{"formula": "MoSi2(001) (I4/mmm) with a ZrNi3(0001) (P63/mmc) overlayer, fit 2", "xc": "r2SCAN+rVV10", "separation work [J/m2]": 4.19, "shortest interfacial contact distance [Å]": 2.21, "contact potential difference [eV]": 0.0903}